Computed values

Formula & Space group & Case & Method & Remark & Result \\
\hline
hexagonal HfB2 & No. 191 & migration of the rhodium interstitial & RPBE on r2SCAN geometries & not checked against measurements; may not be converged with the cell's size & transition-state solution energy of Rh, highest saddle, vs. elemental bulk Rh 10.86 eV \\
gaseous IrOCl(CO)2 & - & - & PBE0-D3(BJ)//ωB97X-D3(BJ) & a ground state's spin is unsure; strong spin-orbit coupling is left out & energy of the singlet state with respect to the triplet state 4.7 kJ/mol \\
a Ga dangling bond (backed by three As) with added F near the interface of HfO2 on GaAs(110) & - & 0.9 Å into the GaAs from interface 1, the upper (110) face of GaAs against HfO2 & r²SCAN & one site in one model; the site was built around H, so may be tight; a lower structure may be missing; the passivant also bonds to other atoms; not checked against measurements & final-minus-initial energy of the passivation reaction, exchanging atoms with molecular F2, at E_F = E_v + E_g/2 of GaAs -4.92 eV; HF-based passivation reaction energy with 1/2 H2 by-product (negative if exothermic), Fermi energy at mid-gap of GaAs -2.10 eV \\
cubic Sc2O3 & Ia-3 & N on O's site next to Zr on Sc's site, charge 0, on the Sc site with 6 O at 2.08 to 2.16 Å, atom: Zr with 1 N at 2.02 Å and 5 O at 2.09 to 2.19 Å, part of the defect & PBEsol ΔSCF on r2SCAN geometries & such values missed their lab check, which had only other elements & Zr 3d XPS chemical shift vs. Zr on the Sc site (q = +1) -0.94 eV \\
amorphous gallium zinc oxide with an atomic Ga:Zn ratio of 1:5 & - & O atom (neighbours Zn at 1.91 Å (which has 4 O), Zn at 1.93 Å (4 O), Zn at 1.95 Å (4 O)), defect-free quenched configuration #7, spectral broadening 1 eV, measured ZnO peak used as the energy calibration standard & r2SCAN with half a core hole & such values missed their lab check; a learned potential made the glass & oxygen K-edge XAS onset (0.25 Mb cross-section threshold) 531.22 eV; centroid energy of the O K-edge absorption spectrum between 528 and 548 eV 538.50 eV; E_peak (O K-edge XAS, peak 1 of 4) 534.5 eV; position of the 2nd of 4 oxygen K-edge absorption peaks 537.1 eV; position of the 3rd of 4 oxygen K-edge X-ray absorption peaks 539.4 eV; O K-edge NEXAFS peak position (4th of 4) 545.0 eV \\
reaction of adsorbed ZrF4 with adsorbed SiI3 to adsorbed ZrF3 and adsorbed SiFI3 on Si-terminated ZrSi2(021) (axes c < a < b) & - & - & optB88-vdW//rev-vdW-DF2 & this method puts whole depositions too far uphill & energy of reaction with all species adsorbed separately 0.85 eV \\
gas-phase dissociation Zr(tBu)(OMe)3⁺ → Zr(OMe)3 + tBu⁺ & - & - & ωB97M-V//ωB97X-D3(BJ) & not checked against measurements & 0 K dissociation energy 2.39 eV \\
OH/H-terminated Ge(100)-(2×1) (one of each per dimer, all OH on the same side of the dimer row) & - & band of the Hf-N stretch of N bonded to two C and Hf (mixed with the rock of CH3 bonded to N; symmetric N-C stretch of CH3 bonded to N; 2 modes per cell) at the reacting site after the step O-H* + Hf(NMe2)4 → O-Hf(NMe2)3* + HNMe2, A_cell = 1.3 nm² & r2SCAN+rVV10 & the product may have lower forms & harmonic frequency ω of the band's lowest-frequency mode 508 1/cm; upper end of the band's harmonic frequency range 538 1/cm; harmonic vibrational wavenumber for light polarised along the surface normal 528 1/cm; harmonic wavenumber ν̃ probed by an in-plane electric field 513 1/cm \\